## low-density amorphous InGaZnO4 (5.53 g/cm³), O atom (bonded to 1 In and 3 Zn; 3.90 Å from the defect) at an O vacancy (charge 0; the missing O was bonded to 1 Ga and 3 Zn; nearest metals Zn at 1.7 Å, Ga at 1.8 Å, Zn at 2.2 Å, Zn at 3.3 Å and Zn at 3.5 Å)
LAK on r2SCAN geometries results
remark: such values missed their lab check; a learned potential made the glass; the sign means little, as η is near 1
quadrupole coupling C_Q of ¹⁷O: -3.18 MHz

## amorphous In-Zn oxide (In:Zn = 1:3), O atom (bonded to 3 In; to 4 In without the defect; 2.74 Å from the defect) at an O vacancy holding two H (charge 0; as two H on metals; the missing O was bonded to 2 In and 2 Zn; nearest metals Zn at 1.9 Å, Zn at 2.3 Å, In at 2.4 Å, In at 2.6 Å and Zn at 2.7 Å)
LAK on r2SCAN geometries results
remark: such values missed their lab check; a learned potential made the glass; includes a lasting rearrangement of the glass
quadrupole coupling C_Q of ¹⁷O: -3.96 MHz

## amorphous indium gallium zinc oxide with an atomic ratio of In:Ga:Zn = 1:1:4, O atom (neighbours Zn at 1.94 Å (which has 4 O), Zn at 1.95 Å (4 O), Zn at 2.01 Å (4 O), Zn at 2.02 Å (3 O); 2.6 Å from the defect) at an O vacancy (charge 0; the missing O was bonded to 1 In and 3 Zn; nearest metals Zn at 1.5 Å, Zn at 1.7 Å, In at 1.9 Å, Zn at 2.5 Å and Zn at 3.6 Å)
HSE06 on r2SCAN geometries results
remark: such values missed their lab check; a learned potential made the glass
quadrupole coupling C_Q of ¹⁷O: 1.64 MHz
field-gradient asymmetry η: 0.31

## a-In2O3, O atom (bonded to 4 In; 2.84 Å from the defect) at an O vacancy holding one H (charge +1; as H on metal; the missing O was bonded to 4 In; nearest metals In at 2.0 Å, In at 2.5 Å, In at 2.6 Å, In at 3.0 Å and In at 3.7 Å)
LAK on r2SCAN geometries results
remark: such values missed their lab check; a learned potential made the glass
quadrupole coupling C_Q of ¹⁷O: 2.28 MHz